[r2SCAN meta-GGA] W₂MoGeC₄ [#156], on the lattice of W2MoSiC4 (remark: without LO-TO splitting): maximum zone-center phonon frequency (no LO-TO splitting) = 759 1/cm